Formula; Space group; Case; Method; Remark; Highest-frequency Γ mode without LO–TO splitting [1/cm]
PtAl4Ge; P4/mmm; -; HSE06 hybrid DFT; without LO-TO splitting; 362
tetragonal calcium titanate perovskite; -; uniaxial strain ∥ [110]: +1.5%; DFT (PBEsol); without LO-TO splitting; 825
hexagonal BiTh; No. 194; -; r2SCAN+SOC; without LO-TO splitting; 118
orthorhombic Pb7Sc3; No. 65; -; DFT (PBEsol); without LO-TO splitting; 171
orthorhombic CoScC2; No. 38; -; MACE-MPA-0 (machine-learned potential); without LO-TO splitting; 1210
Ba3Nb2HfO9; P-3m1; -; SevenNet-0 (machine-learned potential); without LO-TO splitting; 650
tetragonal Ni3Pt4Cu; No. 139; -; DFT (PBEsol); without LO-TO splitting; 250
monoclinic Ga2BNP2; No. 8; -; SevenNet-l3i5 (machine-learned potential); without LO-TO splitting; 814